Computed values

BaCrF6 (R-3m) (ferromagnetic) was studied in SOGGA, where its net magnetic moment equals 0.25 μB per atom.

Ba2FePbO6 (Fm-3m) (at p = 12 GPa) was studied in LAK (remark: not the ground state), where its net magnetic moment equals 0.40 μB per atom.

In2RuAlO6 (R-3) (in the unit cell of Bi2RuAlO6) was studied in rSCAN, where its net magnetic moment equals 0.10 μB per atom.

Within r2SCAN0, FeTeCl7 (P1) is found to have a net magnetic moment of 0.56 μB per atom.

NbMnAl (P63/mmc) was studied in DFT (LDA), where its net magnetic moment equals 0.60 μB per atom.

Within PBEsol+SOC, FeCoNi6 (P4/mmm) is found to have a net magnetic moment of 1.04 μB per atom.

CeY2In3 (P4/mmm) was studied in DFT (PBEsol), where its net magnetic moment equals 0.14 μB per atom.

UGeS (P4/nmm) was studied in PBEsol+SOC, where its net magnetic moment equals 0.47 μB per atom.

Within DFT (PBEsol), RuTaO4 (P2/c) is found to have a net magnetic moment of 0.16 μB per atom.

Cr3Au5 (Cmmm) (at 4 GPa) was studied in DFT (r2SCAN) (remark: not the ground state), where its net magnetic moment equals 1.58 μB per atom.

Hf3MnPd12 (P4/mmm) ([001], [110] shear strain component = +3%) was studied in DFT (r2SCAN), where its net magnetic moment equals 0.28 μB per atom.

Within HSEsol, CrHfF6 (I4/mmm) (spins alternating (110) planes) is found to have a net magnetic moment of 0.00 μB per atom.